PBEsol ΔSCF on r2SCAN+rVV10 geometries gives a surface Al atom (bonded to 3 N; 2.8 Å below the adsorbate-free surface's top heavy atom) beside intact adsorbed BF3 on clean AlN(10-10) (coverage 1.08 per nm²) (remark: its lab check passed, but had no case like this; at best metastable, as a reacted form is lower; a bond of the surface opens) a core-level Al 2p3/2 binding-energy shift (relative to the substrate's own line) of 1.00 eV.

PBEsol ΔSCF on r2SCAN+rVV10 geometries gives a surface Al atom (bonded to 5 O, and to C of the adsorbate; 1.6 Å below the adsorbate-free surface's top heavy atom) beside reacted AlMe3 (split into C2H6Al (on Al and O) and CH3 (on Al)) on hydroxylated α-Al2O3(1-102) (4.1 terminal OH/nm², 4.1 bridging OH/nm²) (coverage 0.82 per nm²) (remark: its lab check passed, but had no case like this; other products may be lower) a core-level Al 2p3/2 binding-energy shift (relative to the substrate's own line) of 0.30 eV.